Computed values

HSE06+BSE predicts that a 2D slab of ordered Sn0.5Ge0.5Te has an Eb^exc of the direct-exciton ground state of 0.368 eV and an E_opt (first bright exciton) of 1.077 eV.
HSE06+BSE predicts that CaCl3Na [R3c] has an Eb^exc of the direct-exciton ground state of 0.904 eV, an E_opt (first bright exciton) of 5.999 eV and a RI at 589 nm (incl. excitons) of 1.764.
HSE06+BSE gives gallium orthovanadate [I-4] an Eb^exc of the direct-exciton ground state of 2.706 eV, an E_opt (first bright exciton) of 3.145 eV, an onset of the high-absorption region (α ≥ 10/μm) of 3.079 eV, a reflectance at 589 nm of 8.916 % and a 589 nm refractive index of 1.851.
G0W0+BSE predicts that lanthanum orthotantalate [Cmc21] (remark: doubtful) has an Eb^exc of the direct-exciton ground state of 0.431 eV and a RI at 589 nm (incl. excitons) of 2.215.